With HSE06 hybrid DFT, we obtain for a complex of S on the C site and an interstitial F atom in 4H-SiC (P6₃mc) (4H polytype, charge 0, spin 1/2, on the hexagonal site of C, about Cs symmetry, nucleus: Si with 4 C at 1.88 to 1.89 Å, 2.73 Å from the atom with the most spin) (remark: probably depends on the cell's size) a net spin on the atom (in its Voronoi cell) of 0.051 electrons, a net p spin on the atom (in its PAW sphere) of 0.005 electrons and a net d spin on the atom (in its PAW sphere) of 0.010 electrons.
With DD-PBE0 on HSE06 geometries, we obtain for a complex of W on the Hf site and an O vacancy in monoclinic HfO₂ (P2₁/c) (charge +1, spin 1/2, on the O site with 4 Hf at a mean 2.20 Å, about C1 symmetry, nucleus: Hf with 7 O at 2.03 to 2.26 Å, 3.55 Å from the atom with the most spin) a net spin on the atom (in its Voronoi cell) of 0.002 electrons.